Simulation summary

According to HSE12, beta-SrHN has a calculated energy band gap of 3.6 eV.
At the HSE level, the (1 1 0) facet of B2CS (space group I-42d, no. 122) (5.8 Å thick) shows a calculated energy band gap of 1.8 eV.
At the HSE level, the (10-11) surface of TiRh3 (space group P63/mmc) (9.5 Å film) shows a calculated energy band gap of 0.0 eV. In experiments on bulk TiRh3 (Pm-3m), the band gap is 0 eV (a metal, no gap).
According to HSE, a slab cut parallel to the (001) plane of Fe2PdNi6 (roughly 7 angstroms thick, using the ordered phase's crystallographic axes, outermost nickel atoms replaced by cobalt) has a calculated energy band gap of 0.0 eV.
According to HSE, the (0 0 1) facet of CrAl8 (space group I4/mmm, no. 139) (7.8 Å thick) has a calculated energy band gap of 0.0 eV.
According to HSE, the (11-20) facet of HfNi2As2 (space group P-3m1, no. 164) (7.9 Å thick) has a calculated energy band gap of 0.0 eV.
According to AM05, Ta2V2CrRh (space group Pm) has a calculated energy band gap of 0.0 eV.
At the LDA level, HfZrCrMn3 (space group R3m, no. 160) shows a calculated energy band gap of 0.0 eV.
According to r²SCAN, the (11-20) surface of Ir3Ni (space group P-6m2) (6.7 Å film) has a calculated energy band gap of 0.0 eV.
According to mTASK, the (1 1 0) facet of Mg3BN3 (space group P4/mmm, no. 123) (6.5 Å thick) has a calculated energy band gap of 2.5 eV.
At the r²SCAN level, the (10-10) facet of Co3Zn (space group R-3m, no. 166) (5.1 Å thick) shows a calculated energy band gap of 0.0 eV.
At the MS0 level, the (100) surface of TiVAs (space group P4/nmm) (10.6 Å film) shows a calculated energy band gap of 0.0 eV.
At the r²SCAN level, Fe4CoSi (space group P4/mmm) shows a calculated energy band gap of 0.0 eV.
According to HSE03+SOC, the (100) surface of ZrNi2Cu (space group I4/mmm) (3.8 Å film) has a calculated energy band gap of 0.0 eV.
According to GGA-PBEsol, a slab cut parallel to the (100) plane of Sc5SbSe5 (slab thickness of about 12 Å, surface indexed in the ordered cell) has a calculated energy band gap of 0.0 eV.
According to r²SCAN, the (001) surface of ScWN3 (space group P21/m) (7.5 Å film) has a calculated energy band gap of 2.3 eV.
According to GGA-PBEsol, the (11-20) facet of Hf3O (space group P6322, no. 182) (8.3 Å thick) has a calculated energy band gap of 0.0 eV.
At the HSE06+D3(BJ) level, MoWTe4 (space group Pmn21) shows a calculated energy band gap of 0.0 eV.
At the HISS level, the (110) surface of Ag4CuIn (space group P4/mmm) (6.3 Å film) shows a calculated energy band gap of 0.0 eV.
At the r2SCAN+D4 level, NaBeP (space group P63/mmc, no. 194) shows a calculated energy band gap of 1.8 eV.
According to N12, NiTe5 (space group P2/m) has a calculated energy band gap of 0.0 eV.
According to HSE, Li4Ge2S5O (space group Cm, no. 8) has a calculated energy band gap of 1.6 eV.
At the r2SCAN0 level, In2Ga4Te5Se (space group Cm, no. 8) shows a calculated energy band gap of 2.3 eV.
At the vdW-DF3-opt1 level, the (100) surface of Zr2PtGe (space group P21/m) (10.2 Å film) shows a calculated energy band gap of 0.0 eV.
At the SG4 level, the (1 1 0) facet of Sc3NiZn2 (space group P4/mmm, no. 123) (9.1 Å thick) shows a calculated energy band gap of 0.0 eV.
At the rev-vdW-DF2 level, a 2D sheet of ScGeBiTe4 (space group R3m, no. 160) (1-layer slab) shows a calculated energy band gap of 0.9 eV.
At the HSE level, a slab cut parallel to the (100) plane of SrS3 (about 13 Å thick, with selenium in place of the outermost sulfur) shows a calculated energy band gap of 2.3 eV.
According to r²SCAN, a slab cut parallel to the (100) plane of KLiS (about 13 Å thick, with rubidium in place of the outermost potassium) has a calculated energy band gap of 2.9 eV.
According to rVV10, a 2D sheet of GeSbTe3 (space group R-3, no. 148) (1-layer slab) has a calculated energy band gap of 0.6 eV.
According to r2SCAN+rVV10, SnIn2Te4 (space group C2/m, no. 12) has a calculated energy band gap of 0.0 eV.
According to BLYP, In8Al2AsPSb8 (space group C222) has a calculated energy band gap of 0.0 eV.
According to MS0, a slab cut parallel to the (0001) plane of Ca2Mg4Zn (roughly 15 angstroms thick, using the ordered phase's crystallographic axes, outermost magnesium atoms replaced by silver) has a calculated energy band gap of 0.0 eV.